First-principles data

r2SCAN+rVV10 predicts that the (001) surface of Sr<sub>3</sub>Cl<sub>2</sub>F<sub>4</sub> in I4/mmm has an ionization energy of 8.1 eV.

DFT-r2SCAN predicts that the (110) surface of monazite-type LaAsO4 in P21/c has an ionization energy of 7.4 eV.

DFT-r2SCAN predicts that the (11-20) surface of Mn<sub>4</sub>Sr<sub>3</sub>NaO<sub>12</sub> in P-3m1 has an ionization energy of 5.8 eV.

DFT-r2SCAN predicts that the (100) surface of Sn<sub>8</sub>TlLi<sub>6</sub>Br<sub>24</sub> in C2 has an ionization energy of 6.5 eV.

DFT-r2SCAN predicts that the (110) surface of Al<sub>6</sub>Ba<sub>4</sub>O<sub>12</sub>Te in I-43m has an ionization energy of 4.2 eV.

DFT-r2SCAN predicts that the (010) surface of Hg6Si2O7 in C2/m has an ionization energy of 5.9 eV.

DFT-r2SCAN predicts that the (010) surface of TiAlYCaO<sub>6</sub> in Pc has an ionization energy of 6.5 eV.

r2SCAN+rVV10 predicts that the (0001) surface of Tl<sub>2</sub>Se in P6<sub>3</sub>/mmc has an ionization energy of 4.2 eV.

DFT-r2SCAN predicts that the (001) surface of orthorhombic SiP2 in Pnma has an ionization energy of 5.9 eV.

DFT-r2SCAN gives the (101) surface of GeO<sub>2</sub> in C2/c an ionization energy of 8.4 eV.

DFT-r2SCAN gives the (13-1) surface of Ti<sub>2</sub>ThCu<sub>2</sub>O<sub>7</sub> in C2/m an ionization energy of 4.9 eV.

r2SCAN+rVV10 gives the (0001) surface of AuNdS<sub>2</sub> in R-3m (remark: 4f levels left out) an ionization energy of 5.7 eV.

r2SCAN+rVV10 predicts that the (100) surface of BeCa<sub>2</sub>Sb<sub>2</sub> in I-42d has an ionization energy of 3.9 eV.

DFT-r2SCAN predicts that the (110) surface of thortveitite-type Lu<sub>2</sub>Si<sub>2</sub>O<sub>7</sub> has an ionization energy of 6.8 eV.

r2SCAN+rVV10 predicts that the (201) surface of Mg<sub>2</sub>InO<sub>5</sub>B ludwigite has an ionization energy of 5.8 eV.

DFT-r2SCAN gives the (11-1) surface of SnHfO<sub>4</sub> in P2/c an ionization energy of 7.2 eV.